Calculated properties

When Ag on Ga's site in zinc-blende GaP (F-43m) (charge -2) is calculated with r2SCAN meta-GGA (remark: such values missed their lab check, which had only other elements; one k-point can split like atoms by about 0.3 eV), the initial-state P 2p core-level shift (CLS) in binding energy vs. pristine bulk, mean over 4 atoms 2.4 Å from the defect centre is -1.16 eV and the initial-state Ga 2p core-level shift (CLS) in binding energy vs. pristine bulk, mean over 11 atoms 3.8 Å from the defect centre is -0.71 eV.

We ran r2SCAN on r2SCAN+rVV10 geometries on the reaction Al-O + HBr → Al-Br + H-O of one molecule with one Al-O bond in amorphous Al2SiO5 (at one 1.81 Å bond picked as typical, with the attacked Al bonded to 4 O, and the leaving O to 3 Al at angles of 110° and 115° to the bond) (remark: not checked against measurements; a learned potential made the glass; the search is unsure in glasses with a metal) and found that its energy of the unreacted molecule adjacent to the bond vs. the isolated molecule and guest-free glass is 2.23 eV.